First-principles data

formula, method, hole barrier from the first layer into the second [eV], computed first layer's gap [eV], computed second layer's gap [eV]
CaSn0.75Hf0.25O3/PbSnO3 heterojunction grown on NdScO3(001), a dielectric-dependent hybrid with spin–orbit coupling, -1.284, 5.492, 3.064